Simulation summary

r2SCAN + T-matrix predicts that a Ge-on-Be substitution (Ge<sub>Be</sub>) in wurtzite BeO (charge state +2) (remark: not checked against measurements; the defect's scattering is probably a little low; a weak resonance can come from the cell's size) has a resonance frequency for phonon scattering of 5.2 THz.